Relaxed structures from a DFT study of Al substituting for Ni at the Σ3 (111)[1-10] symmetric tilt grain boundary in fluorite NiSi2

They can include metastable forms and reference structures, such as a clean host or a free molecule. Learned potentials proposed many of the starting structures, and made any amorphous part.

A periodic cell (1 Al, 69 Ni and 140 Si atoms), relaxed in r2SCAN with the first 14 atoms held:
210
Lattice="9.5214 -3.2983 0 7.6171 6.5966 0 0 0 32.7343" pbc="T T T"
Si 1.904 0 1.201
Si 5.713 0 1.201
Si 9.521 0 1.201
Si 3.809 3.298 1.201
Si 7.617 3.298 1.201
Si 11.426 3.298 1.201
Si 15.234 3.298 1.201
Si 1.904 0 31.534
Si 5.713 0 31.534
Si 9.521 0 31.534
Si 3.809 3.298 31.534
Si 7.617 3.298 31.534
Si 11.426 3.298 31.534
Si 15.234 3.298 31.534
Ni 3.807 -1.099 2.079
Ni 7.617 -1.097 2.079
Ni 11.426 -1.096 2.079
Ni 5.715 2.199 2.08
Ni 9.521 2.2 2.078
Ni 13.33 2.2 2.078
Ni 7.617 5.499 2.079
Si 3.809 1.101 2.65
Si 9.522 -2.196 2.654
Si 7.619 1.101 2.659
Si 11.425 1.103 2.659
Si 5.713 4.399 2.655
Si 9.52 4.398 2.658
Si 13.33 4.399 2.654
Si 3.802 -1.107 4.309
Si 7.615 -1.106 4.308
Si 11.424 -1.099 4.309
Si 5.716 2.19 4.309
Si 9.52 2.193 4.309
Si 13.329 2.193 4.308
Si 7.615 5.493 4.308
Ni 9.521 -2.201 5.106
Ni 3.808 1.094 5.1
Ni 7.623 1.09 5.117
Ni 11.425 1.102 5.116
Ni 5.713 4.39 5.106
Ni 9.514 4.389 5.116
Ni 13.326 4.392 5.105
Si 1.904 -0.005 5.825
Si 5.71 -0.006 5.825
Si 9.527 -0.007 5.84
Si 3.807 3.291 5.826
Si 7.612 3.288 5.839
Si 11.422 3.299 5.839
Si 15.232 3.292 5.821
Si 9.524 -2.209 7.41
Si 3.807 1.088 7.404
Si 7.625 1.081 7.42
Si 11.426 1.099 7.42
Si 5.71 4.383 7.41
Si 9.509 4.383 7.419
Si 13.326 4.39 7.409
Ni 1.906 -0.013 8.17
Ni 5.713 -0.009 8.169
Ni 9.541 -0.018 8.199
Ni 3.804 3.286 8.17
Ni 7.602 3.273 8.197
Ni 11.421 3.307 8.198
Ni 15.233 3.287 8.164
Si 7.618 -1.109 8.929
Si 9.522 2.188 8.946
Si 13.329 2.187 8.929
Si 7.618 5.485 8.929
Si 3.811 -1.088 8.967
Si 11.445 -1.124 8.968
Si 5.693 2.178 8.965
Si 1.905 -0.016 10.518
Si 5.714 -0.013 10.518
Si 9.545 -0.02 10.542
Si 3.807 3.282 10.518
Si 7.601 3.264 10.54
Si 11.417 3.306 10.54
Si 15.234 3.283 10.504
Ni 7.63 -1.119 11.224
Ni 13.325 2.197 11.223
Ni 7.606 5.471 11.224
Ni 3.808 -1.075 11.287
Ni 11.461 -1.136 11.289
Ni 5.676 2.163 11.285
Ni 9.521 2.183 11.251
Si 9.528 -2.222 12.021
Si 7.613 1.085 12.032
Si 11.425 1.082 12.033
Si 5.701 4.379 12.021
Si 9.522 4.384 12.032
Si 13.332 4.392 12.021
Si 3.81 1.084 12.311
Si 7.664 -1.13 13.63
Si 13.316 2.23 13.63
Si 7.58 5.445 13.631
Si 9.52 2.181 13.691
Si 11.501 -1.16 13.761
Si 3.806 -1.03 13.758
Si 5.634 2.135 13.762
Ni 9.543 -2.237 14.255
Ni 7.603 1.085 14.262
Ni 11.429 1.07 14.263
Ni 5.682 4.372 14.255
Ni 9.529 4.391 14.262
Ni 13.336 4.411 14.255
Si 9.507 -0.018 15.149
Si 7.621 3.295 15.148
Si 11.434 3.273 15.149
Si 1.744 -0.117 15.193
Si 5.883 -0.105 15.197
Si 13.322 0.18 15.198
Si 15.234 3.283 15.151
Al 3.809 1.085 15.931
Si 1.862 -0.043 17.601
Si 5.761 -0.039 17.601
Si 9.518 -0.018 17.561
Si 13.329 0.038 17.602
Si 7.616 3.289 17.562
Si 11.431 3.282 17.562
Si 15.235 3.283 17.564
Ni 3.809 1.084 18.363
Ni 7.611 1.084 18.447
Ni 11.428 1.077 18.448
Ni 9.525 4.387 18.447
Ni 9.533 -2.222 18.45
Ni 5.702 4.375 18.452
Ni 13.33 4.395 18.452
Si 9.521 2.183 19.018
Si 3.807 -1.124 19.06
Si 7.638 -1.124 19.057
Si 11.419 -1.112 19.06
Si 5.72 2.186 19.06
Si 13.326 2.204 19.059
Si 7.6 5.467 19.058
Si 3.809 1.087 20.644
Si 9.525 -2.217 20.687
Si 7.619 1.085 20.682
Si 11.428 1.088 20.682
Si 5.708 4.385 20.688
Si 9.52 4.386 20.682
Si 13.334 4.39 20.688
Ni 3.81 -1.101 21.473
Ni 7.624 -1.114 21.486
Ni 11.436 -1.118 21.473
Ni 5.703 2.18 21.474
Ni 9.522 2.186 21.472
Ni 13.329 2.192 21.487
Ni 7.614 5.48 21.486
Si 1.903 -0.015 22.212
Si 5.718 -0.014 22.212
Si 9.531 -0.012 22.206
Si 3.809 3.289 22.212
Si 7.614 3.279 22.205
Si 11.423 3.293 22.206
Si 15.236 3.286 22.22
Si 3.809 -1.104 23.786
Si 7.619 -1.11 23.793
Si 11.431 -1.112 23.786
Si 5.708 2.186 23.786
Si 9.522 2.189 23.785
Si 13.33 2.191 23.794
Si 7.616 5.486 23.793
Ni 9.526 -0.01 24.549
Ni 7.613 3.284 24.549
Ni 11.422 3.293 24.55
Ni 1.902 -0.011 24.557
Ni 5.714 -0.011 24.557
Ni 3.807 3.29 24.557
Ni 15.233 3.288 24.563
Si 9.521 -2.207 25.323
Si 3.807 1.089 25.322
Si 7.618 1.087 25.32
Si 11.424 1.093 25.32
Si 5.711 4.387 25.323
Si 9.516 4.387 25.32
Si 13.327 4.388 25.324
Si 1.9 -0.007 26.906
Si 5.709 -0.008 26.906
Si 9.52 -0.007 26.902
Si 3.805 3.291 26.907
Si 7.612 3.289 26.903
Si 11.421 3.292 26.903
Si 15.23 3.291 26.909
Ni 9.519 -2.204 27.628
Ni 3.805 1.093 27.625
Ni 7.615 1.091 27.624
Ni 11.422 1.095 27.624
Ni 5.711 4.39 27.628
Ni 9.516 4.39 27.624
Ni 13.325 4.39 27.628
Si 3.803 -1.106 28.426
Si 7.613 -1.106 28.426
Si 11.423 -1.105 28.426
Si 5.71 2.191 28.426
Si 9.518 2.192 28.427
Si 13.327 2.191 28.426
Si 7.614 5.491 28.426
Si 9.521 -2.197 30.08
Si 3.808 1.101 30.081
Si 7.617 1.1 30.079
Si 11.425 1.101 30.08
Si 5.712 4.399 30.081
Si 9.52 4.398 30.079
Si 13.329 4.399 30.081
Ni 3.807 -1.099 30.654
Ni 7.616 -1.098 30.655
Ni 11.425 -1.098 30.655
Ni 5.713 2.199 30.654
Ni 9.521 2.2 30.656
Ni 13.329 2.199 30.655
Ni 7.617 5.498 30.655

A periodic cell (70 Ni and 140 Si atoms), relaxed in r2SCAN with the first 14 atoms held:
210
Lattice="9.5214 -3.2983 0 7.6171 6.5966 0 0 0 32.7343" pbc="T T T"
Si 1.904 0 1.201
Si 5.713 0 1.201
Si 9.521 0 1.201
Si 3.809 3.298 1.201
Si 7.617 3.298 1.201
Si 11.426 3.298 1.201
Si 15.234 3.298 1.201
Si 1.904 0 31.534
Si 5.713 0 31.534
Si 9.521 0 31.534
Si 3.809 3.298 31.534
Si 7.617 3.298 31.534
Si 11.426 3.298 31.534
Si 15.234 3.298 31.534
Ni 3.807 -1.098 2.083
Ni 7.617 -1.097 2.084
Ni 11.426 -1.096 2.083
Ni 5.714 2.199 2.083
Ni 9.521 2.201 2.086
Ni 13.33 2.2 2.083
Ni 7.617 5.499 2.084
Si 9.522 -2.196 2.662
Si 3.808 1.101 2.661
Si 7.618 1.102 2.666
Si 11.425 1.103 2.666
Si 5.713 4.399 2.661
Si 9.521 4.399 2.666
Si 13.33 4.4 2.662
Si 3.803 -1.105 4.314
Si 7.617 -1.105 4.316
Si 11.425 -1.099 4.314
Si 5.716 2.191 4.314
Si 9.52 2.195 4.318
Si 13.329 2.195 4.315
Si 7.615 5.493 4.315
Ni 9.524 -2.202 5.118
Ni 3.808 1.095 5.111
Ni 7.621 1.091 5.128
Ni 11.426 1.101 5.128
Ni 5.712 4.39 5.117
Ni 9.516 4.393 5.127
Ni 13.327 4.395 5.117
Si 1.907 -0.003 5.842
Si 5.71 -0.004 5.841
Si 3.808 3.29 5.842
Si 7.613 3.291 5.85
Si 15.233 3.293 5.832
Si 9.526 -0.006 5.851
Si 11.424 3.299 5.851
Si 9.526 -2.207 7.423
Si 3.807 1.091 7.417
Si 7.623 1.085 7.433
Si 11.426 1.101 7.433
Si 5.708 4.385 7.423
Si 9.511 4.387 7.433
Si 13.325 4.395 7.423
Ni 1.909 -0.009 8.194
Ni 5.71 -0.004 8.192
Ni 9.538 -0.016 8.21
Ni 3.804 3.286 8.192
Ni 7.602 3.279 8.209
Ni 11.422 3.309 8.21
Ni 15.233 3.29 8.176
Si 7.617 -1.107 8.944
Si 13.33 2.19 8.945
Si 7.617 5.489 8.945
Si 3.811 -1.09 8.989
Si 11.44 -1.118 8.988
Si 5.697 2.184 8.986
Si 9.521 2.191 8.958
Si 1.905 -0.01 10.547
Si 5.71 -0.009 10.546
Si 3.807 3.286 10.546
Si 15.233 3.288 10.521
Si 9.543 -0.018 10.56
Si 7.598 3.271 10.56
Si 11.419 3.312 10.56
Ni 7.628 -1.116 11.235
Ni 13.327 2.202 11.235
Ni 7.604 5.478 11.236
Ni 3.806 -1.074 11.316
Ni 11.454 -1.126 11.314
Ni 5.681 2.17 11.311
Ni 9.519 2.188 11.257
Si 9.518 -2.219 12.038
Si 7.619 1.083 12.043
Si 11.427 1.096 12.042
Si 5.703 4.394 12.038
Si 9.513 4.386 12.043
Si 13.338 4.39 12.037
Si 3.808 1.09 12.265
Si 7.654 -1.121 13.671
Si 9.518 2.182 13.706
Si 13.313 2.219 13.671
Si 7.591 5.45 13.674
Si 11.556 -1.194 13.846
Si 3.808 -0.966 13.841
Si 5.578 2.107 13.845
Ni 9.554 -2.237 14.268
Ni 7.59 1.09 14.271
Ni 11.43 1.059 14.271
Ni 5.674 4.364 14.268
Ni 9.538 4.4 14.273
Ni 13.331 4.421 14.267
Si 9.51 -0.021 15.142
Si 7.614 3.294 15.143
Si 11.434 3.279 15.142
Si 15.232 3.283 15.147
Si 1.843 -0.057 15.197
Si 5.776 -0.047 15.195
Si 13.321 0.062 15.196
Ni 3.809 1.088 15.833
Si 9.512 -0.018 17.548
Si 7.617 3.289 17.548
Si 11.428 3.276 17.548
Si 15.232 3.281 17.549
Si 1.917 -0.011 17.563
Si 5.696 -0.005 17.561
Si 3.803 3.264 17.561
Ni 9.532 -2.223 18.427
Ni 3.805 1.082 18.401
Ni 7.602 1.085 18.425
Ni 11.426 1.069 18.425
Ni 5.698 4.371 18.426
Ni 9.528 4.388 18.427
Ni 13.325 4.395 18.426
Si 3.807 -1.125 19.038
Si 7.626 -1.12 19.018
Si 11.415 -1.115 19.038
Si 5.715 2.185 19.038
Si 9.518 2.18 18.996
Si 13.323 2.192 19.019
Si 7.606 5.469 19.018
Si 9.523 -2.216 20.662
Si 3.807 1.087 20.651
Si 7.614 1.085 20.66
Si 11.428 1.087 20.66
Si 5.706 4.385 20.662
Si 9.519 4.388 20.661
Si 13.332 4.39 20.662
Ni 3.808 -1.105 21.461
Ni 7.622 -1.114 21.466
Ni 11.43 -1.115 21.461
Ni 5.706 2.184 21.461
Ni 9.52 2.187 21.453
Ni 13.328 2.194 21.466
Ni 7.61 5.481 21.466
Si 1.899 -0.015 22.192
Si 5.717 -0.014 22.193
Si 9.525 -0.012 22.188
Si 3.807 3.292 22.193
Si 7.614 3.282 22.188
Si 11.422 3.29 22.188
Si 15.234 3.286 22.198
Si 3.808 -1.106 23.772
Si 7.618 -1.11 23.774
Si 11.426 -1.111 23.772
Si 5.709 2.188 23.772
Si 9.52 2.189 23.767
Si 13.328 2.192 23.774
Si 7.613 5.486 23.774
Ni 1.9 -0.011 24.542
Ni 5.712 -0.01 24.542
Ni 9.522 -0.009 24.537
Ni 3.805 3.291 24.542
Ni 7.613 3.286 24.537
Ni 11.421 3.291 24.537
Ni 15.231 3.289 24.546
Si 9.518 -2.207 25.31
Si 3.805 1.09 25.309
Si 7.615 1.089 25.309
Si 11.422 1.092 25.309
Si 5.71 4.388 25.31
Si 9.515 4.387 25.309
Si 13.325 4.388 25.31
Si 1.899 -0.007 26.894
Si 5.708 -0.007 26.894
Si 9.518 -0.007 26.892
Si 3.804 3.292 26.894
Si 7.612 3.29 26.892
Si 11.42 3.292 26.892
Si 15.229 3.291 26.897
Ni 9.518 -2.204 27.617
Ni 3.804 1.093 27.615
Ni 7.614 1.092 27.615
Ni 11.421 1.094 27.615
Ni 5.709 4.39 27.617
Ni 9.516 4.39 27.615
Ni 13.324 4.391 27.617
Si 3.803 -1.106 28.419
Si 7.612 -1.106 28.419
Si 11.421 -1.105 28.419
Si 5.709 2.191 28.419
Si 9.517 2.192 28.42
Si 13.326 2.192 28.419
Si 7.613 5.491 28.419
Si 9.521 -2.197 30.074
Si 3.808 1.101 30.073
Si 7.617 1.101 30.073
Si 11.425 1.102 30.073
Si 5.712 4.399 30.074
Si 9.521 4.399 30.073
Si 13.329 4.399 30.074
Ni 3.808 -1.098 30.65
Ni 5.713 2.2 30.65
Ni 7.616 -1.099 30.65
Ni 11.425 -1.097 30.65
Ni 9.521 2.2 30.651
Ni 13.33 2.2 30.65
Ni 7.616 5.499 30.65

A slab (1 Al, 69 Ni and 140 Si atoms), relaxed in r2SCAN with the first 14 atoms held:
210
Lattice="9.5214 -3.2983 0 7.6171 6.5966 0 0 0 43.03" pbc="T T F"
Si 1.901 0.006 20.323
Si 5.709 0.006 20.323
Si 9.518 0.006 20.323
Si 13.326 0.006 20.323
Si 7.613 3.304 20.323
Si 11.422 3.304 20.323
Si 15.231 3.304 20.323
Si 1.901 0.006 22.709
Si 5.709 0.006 22.709
Si 9.518 0.006 22.709
Si 13.326 0.006 22.709
Si 7.613 3.304 22.709
Si 11.422 3.304 22.709
Si 15.231 3.304 22.709
Si 1.921 0.017 6.488
Si 5.729 0.017 6.488
Si 9.538 0.017 6.488
Si 13.346 0.017 6.488
Si 7.634 3.315 6.488
Si 11.442 3.315 6.488
Si 15.251 3.315 6.488
Ni 9.537 -2.181 7.195
Ni 3.824 1.118 7.195
Ni 7.632 1.118 7.195
Ni 11.441 1.118 7.195
Ni 5.728 4.416 7.195
Ni 9.537 4.416 7.195
Ni 13.345 4.416 7.195
Si 3.824 -1.081 7.887
Si 7.633 -1.081 7.886
Si 11.441 -1.081 7.886
Si 5.728 2.218 7.887
Si 9.537 2.218 7.886
Si 13.345 2.218 7.886
Si 7.633 5.516 7.886
Si 9.534 -2.185 9.476
Si 3.821 1.113 9.476
Si 7.63 1.113 9.476
Si 11.438 1.113 9.476
Si 5.725 4.412 9.476
Si 9.534 4.412 9.476
Si 13.343 4.412 9.475
Ni 3.821 -1.086 10.258
Ni 7.63 -1.086 10.257
Ni 11.438 -1.086 10.257
Ni 5.725 2.213 10.258
Ni 9.534 2.212 10.257
Ni 13.342 2.213 10.257
Ni 7.629 5.511 10.257
Si 1.915 0.013 11.028
Si 5.724 0.013 11.028
Si 9.533 0.013 11.028
Si 13.341 0.013 11.028
Si 7.628 3.312 11.028
Si 11.437 3.312 11.028
Si 15.245 3.312 11.028
Si 3.814 -1.089 12.581
Si 7.623 -1.089 12.581
Si 11.431 -1.089 12.581
Si 5.718 2.21 12.581
Si 9.527 2.21 12.581
Si 13.335 2.21 12.581
Si 7.623 5.508 12.581
Ni 1.91 0.012 13.359
Ni 5.718 0.012 13.359
Ni 9.527 0.012 13.359
Ni 13.335 0.012 13.359
Ni 7.623 3.31 13.359
Ni 11.431 3.31 13.359
Ni 15.24 3.31 13.359
Si 9.526 -2.187 14.13
Si 3.813 1.111 14.129
Si 7.622 1.111 14.13
Si 11.43 1.111 14.13
Si 5.717 4.409 14.13
Si 9.526 4.41 14.13
Si 13.335 4.409 14.13
Si 1.903 0.008 15.704
Si 5.712 0.008 15.704
Si 9.52 0.009 15.704
Si 13.329 0.008 15.704
Si 7.616 3.307 15.704
Si 11.425 3.307 15.704
Si 15.233 3.307 15.704
Ni 9.52 -2.19 16.433
Ni 3.807 1.108 16.432
Ni 7.615 1.108 16.433
Ni 11.424 1.108 16.433
Ni 5.711 4.406 16.433
Ni 9.519 4.406 16.433
Ni 13.328 4.406 16.433
Si 3.807 -1.09 17.223
Si 7.616 -1.09 17.224
Si 11.424 -1.09 17.223
Si 5.711 2.208 17.223
Si 9.52 2.208 17.223
Si 13.329 2.208 17.223
Si 7.615 5.506 17.223
Si 9.518 -2.195 18.883
Si 3.805 1.103 18.882
Si 7.614 1.103 18.883
Si 11.422 1.103 18.883
Si 5.71 4.401 18.883
Si 9.518 4.401 18.883
Si 13.327 4.401 18.883
Ni 3.806 -1.096 19.449
Ni 7.614 -1.096 19.449
Ni 11.423 -1.095 19.449
Ni 5.71 2.203 19.449
Ni 9.518 2.203 19.449
Ni 13.327 2.203 19.449
Ni 7.614 5.501 19.449
Ni 3.806 -1.095 23.582
Ni 7.615 -1.096 23.583
Ni 11.423 -1.095 23.582
Ni 5.71 2.202 23.582
Ni 9.518 2.203 23.587
Ni 13.327 2.203 23.584
Ni 7.614 5.5 23.583
Si 9.519 -2.196 24.152
Si 3.805 1.103 24.153
Si 7.614 1.102 24.152
Si 11.423 1.102 24.151
Si 5.71 4.401 24.151
Si 9.519 4.401 24.152
Si 13.327 4.401 24.152
Si 3.805 -1.091 25.808
Si 7.615 -1.091 25.809
Si 11.423 -1.089 25.808
Si 5.711 2.207 25.808
Si 9.519 2.208 25.813
Si 13.328 2.209 25.811
Si 7.613 5.506 25.81
Ni 9.519 -2.191 26.602
Ni 3.805 1.108 26.598
Ni 7.614 1.105 26.605
Ni 11.425 1.109 26.605
Ni 5.709 4.405 26.604
Ni 9.516 4.408 26.606
Ni 13.327 4.407 26.603
Si 1.903 0.011 27.331
Si 5.707 0.01 27.331
Si 9.521 0.008 27.33
Si 13.328 0.006 27.33
Si 7.614 3.305 27.331
Si 11.422 3.308 27.33
Si 15.232 3.307 27.327
Si 9.525 -2.187 28.904
Si 3.81 1.112 28.9
Si 7.622 1.107 28.908
Si 11.431 1.116 28.908
Si 5.714 4.408 28.906
Si 9.518 4.41 28.908
Si 13.33 4.413 28.905
Ni 1.909 0.013 29.677
Ni 5.712 0.014 29.678
Ni 9.535 0.009 29.676
Ni 13.333 0.009 29.677
Ni 7.613 3.303 29.679
Ni 11.425 3.32 29.676
Ni 15.236 3.311 29.671
Si 7.623 -1.085 30.441
Si 9.524 2.209 30.446
Si 13.329 2.212 30.441
Si 7.62 5.504 30.441
Si 3.81 -1.08 30.465
Si 11.436 -1.092 30.465
Si 5.708 2.205 30.467
Si 1.915 0.018 32.011
Si 5.713 0.014 32.012
Si 9.542 0.007 32.013
Si 3.819 3.306 32.012
Si 7.613 3.303 32.015
Si 11.431 3.325 32.013
Si 15.24 3.312 32.002
Ni 7.635 -1.084 32.743
Ni 13.332 2.22 32.744
Ni 7.62 5.502 32.743
Ni 3.811 -1.067 32.798
Ni 11.453 -1.091 32.799
Ni 5.707 2.199 32.802
Ni 9.53 2.211 32.755
Si 9.529 -2.192 33.536
Si 7.629 1.112 33.545
Si 11.432 1.115 33.545
Si 5.715 4.415 33.537
Si 9.527 4.408 33.543
Si 13.343 4.416 33.536
Si 3.816 1.112 33.691
Si 7.66 -1.091 35.117
Si 9.529 2.216 35.126
Si 13.327 2.251 35.118
Si 7.6 5.488 35.117
Si 11.563 -1.157 35.212
Si 3.819 -0.931 35.213
Si 5.591 2.143 35.214
Ni 9.553 -2.207 35.812
Ni 7.612 1.122 35.82
Ni 11.433 1.102 35.819
Ni 5.686 4.407 35.812
Ni 9.54 4.422 35.817
Ni 13.348 4.448 35.812
Si 9.515 0.005 36.523
Si 7.623 3.33 36.521
Si 11.448 3.307 36.523
Si 1.891 -0.001 36.627
Si 5.748 0.004 36.635
Si 13.333 0.039 36.629
Si 15.242 3.314 36.552
Al 3.816 1.113 37.584

A slab (1 Al, 69 Ni and 140 Si atoms), relaxed in r2SCAN with the first 14 atoms held:
210
Lattice="9.5214 -3.2983 0 7.6171 6.5966 0 0 0 43.03" pbc="T T F"
Si 1.901 0.006 20.323
Si 5.709 0.006 20.323
Si 9.518 0.006 20.323
Si 13.326 0.006 20.323
Si 7.613 3.304 20.323
Si 11.422 3.304 20.323
Si 15.231 3.304 20.323
Si 1.901 0.006 22.709
Si 5.709 0.006 22.709
Si 9.518 0.006 22.709
Si 13.326 0.006 22.709
Si 7.613 3.304 22.709
Si 11.422 3.304 22.709
Si 15.231 3.304 22.709
Al 3.817 1.113 4.9
Si 1.988 0.061 6.333
Si 5.644 0.054 6.331
Si 3.82 3.223 6.332
Si 15.243 3.312 6.449
Si 9.529 0.007 6.456
Si 7.621 3.316 6.459
Si 11.442 3.314 6.455
Ni 9.539 -2.189 7.164
Ni 7.623 1.115 7.158
Ni 11.435 1.112 7.157
Ni 5.713 4.409 7.164
Ni 9.533 4.416 7.157
Ni 13.341 4.424 7.164
Ni 3.818 1.116 7.444
Si 7.625 -1.082 7.844
Si 13.339 2.213 7.842
Si 7.629 5.515 7.842
Si 3.82 -1.083 7.886
Si 11.435 -1.082 7.886
Si 5.723 2.216 7.886
Si 9.531 2.215 7.86
Si 9.53 -2.185 9.442
Si 7.625 1.112 9.438
Si 11.434 1.111 9.438
Si 5.722 4.409 9.442
Si 9.53 4.409 9.438
Si 13.337 4.41 9.442
Si 3.817 1.111 9.613
Ni 7.624 -1.083 10.244
Ni 9.531 2.211 10.243
Ni 13.337 2.209 10.244
Ni 7.63 5.51 10.243
Ni 3.811 -1.12 10.291
Ni 11.41 -1.065 10.292
Ni 5.754 2.223 10.292
Si 1.906 0.015 11.017
Si 5.722 0.006 11.017
Si 9.511 0.02 11.025
Si 13.344 0.017 11.016
Si 7.642 3.322 11.024
Si 11.437 3.291 11.024
Si 15.243 3.311 10.993
Si 3.809 -1.105 12.593
Si 7.623 -1.087 12.564
Si 11.417 -1.078 12.594
Si 5.731 2.215 12.593
Si 9.525 2.209 12.566
Si 13.331 2.211 12.564
Si 7.62 5.505 12.563
Ni 15.238 3.311 13.336
Ni 1.905 0.014 13.35
Ni 5.716 0.008 13.35
Ni 9.511 0.021 13.369
Ni 13.337 0.013 13.35
Ni 7.635 3.317 13.367
Ni 11.428 3.294 13.368
Si 9.52 -2.184 14.12
Si 3.811 1.112 14.117
Si 7.613 1.117 14.131
Si 11.427 1.103 14.131
Si 5.72 4.412 14.118
Si 9.532 4.413 14.131
Si 13.332 4.405 14.119
Si 1.902 0.009 15.699
Si 5.712 0.008 15.699
Si 9.516 0.012 15.708
Si 13.329 0.009 15.699
Si 7.62 3.31 15.707
Si 11.424 3.302 15.708
Si 15.233 3.307 15.69
Ni 9.517 -2.191 16.422
Ni 3.806 1.108 16.418
Ni 7.61 1.111 16.435
Ni 11.424 1.103 16.435
Ni 5.711 4.409 16.421
Ni 9.524 4.41 16.434
Ni 13.33 4.405 16.421
Si 3.811 -1.087 17.221
Si 7.615 -1.09 17.22
Si 11.424 -1.094 17.221
Si 5.706 2.211 17.221
Si 9.52 2.209 17.221
Si 13.329 2.209 17.22
Si 7.615 5.508 17.22
Si 9.519 -2.196 18.878
Si 3.806 1.103 18.876
Si 7.613 1.103 18.885
Si 11.424 1.101 18.885
Si 5.711 4.401 18.878
Si 9.52 4.402 18.884
Si 13.328 4.401 18.878
Ni 3.808 -1.094 19.447
Ni 7.615 -1.096 19.447
Ni 11.423 -1.098 19.447
Ni 5.708 2.204 19.447
Ni 9.519 2.203 19.447
Ni 13.328 2.203 19.446
Ni 7.614 5.501 19.447
Ni 3.806 -1.096 23.583
Ni 7.615 -1.095 23.583
Ni 11.423 -1.095 23.582
Ni 5.711 2.203 23.583
Ni 9.519 2.203 23.582
Ni 13.328 2.203 23.583
Ni 7.615 5.501 23.583
Si 9.519 -2.196 24.149
Si 3.806 1.103 24.147
Si 7.616 1.103 24.15
Si 11.423 1.103 24.15
Si 5.71 4.401 24.149
Si 9.519 4.4 24.15
Si 13.328 4.401 24.149
Si 3.807 -1.091 25.809
Si 7.616 -1.089 25.809
Si 11.423 -1.089 25.808
Si 5.713 2.209 25.809
Si 9.52 2.209 25.808
Si 13.328 2.208 25.81
Si 7.617 5.506 25.809
Ni 9.519 -2.19 26.599
Ni 3.807 1.109 26.594
Ni 7.617 1.109 26.602
Ni 11.423 1.109 26.602
Ni 5.712 4.408 26.599
Ni 9.52 4.405 26.603
Ni 13.329 4.406 26.599
Si 1.904 0.009 27.325
Si 5.712 0.009 27.325
Si 9.52 0.008 27.331
Si 13.329 0.009 27.325
Si 7.616 3.308 27.331
Si 11.426 3.308 27.331
Si 15.234 3.307 27.331
Si 9.526 -2.189 28.902
Si 3.813 1.112 28.897
Si 7.626 1.11 28.905
Si 11.43 1.115 28.905
Si 5.717 4.411 28.903
Si 9.524 4.407 28.905
Si 13.336 4.411 28.902
Ni 1.911 0.01 29.666
Ni 5.719 0.014 29.666
Ni 9.531 0.006 29.68
Ni 13.333 0.013 29.666
Ni 7.616 3.309 29.681
Ni 11.434 3.317 29.68
Ni 15.239 3.311 29.679
Si 9.527 2.209 30.446
Si 3.816 -1.079 30.458
Si 7.619 -1.086 30.453
Si 11.439 -1.096 30.458
Si 5.709 2.207 30.46
Si 13.335 2.206 30.453
Si 7.626 5.51 30.452
Si 1.918 0.013 31.998
Si 5.722 0.014 31.999
Si 9.54 0.007 32.013
Si 3.819 3.308 31.999
Si 7.618 3.306 32.014
Si 11.438 3.321 32.013
Si 15.244 3.311 32.011
Ni 3.822 -1.067 32.783
Ni 7.632 -1.087 32.769
Ni 11.454 -1.098 32.784
Ni 5.706 2.202 32.786
Ni 9.533 2.211 32.758
Ni 13.34 2.214 32.769
Ni 7.627 5.508 32.767
Si 9.535 -2.184 33.545
Si 7.625 1.117 33.541
Si 11.435 1.105 33.541
Si 5.727 4.408 33.545
Si 9.54 4.412 33.539
Si 13.337 4.411 33.546
Si 3.819 1.112 33.706
Si 7.626 -1.067 35.149
Si 9.537 2.217 35.125
Si 13.336 2.203 35.149
Si 7.649 5.514 35.147
Si 11.548 -1.151 35.181
Si 3.834 -0.952 35.18
Si 5.614 2.161 35.18
Ni 9.548 -2.182 35.817
Ni 7.607 1.143 35.814
Ni 11.431 1.082 35.814
Ni 5.723 4.406 35.816
Ni 9.572 4.426 35.811
Ni 13.34 4.425 35.818
Si 1.969 0.046 36.544
Si 5.682 0.042 36.546
Si 9.506 0.023 36.518
Si 3.827 3.255 36.545
Si 7.657 3.338 36.517
Si 11.451 3.283 36.519
Si 15.251 3.314 36.536
